DFT results

According to HSE06 on r2SCAN geometries, an O atom (bonded to 1 In and 2 Ga; 3.04 Å from the defect) at an O vacancy (charge 0; the missing O was bonded to 1 In and 2 Ga; nearest metals Ga at 1.6 Å, In at 1.6 Å, Ga at 2.7 Å, Ga at 3.0 Å and In at 3.2 Å) in amorphous In-Ga-O with In:Ga = 1:1 (remark: such values missed their lab check; a learned potential made the glass; the sign means little, as η is near 1) has a C_Q(¹⁷O) of 3.65 MHz.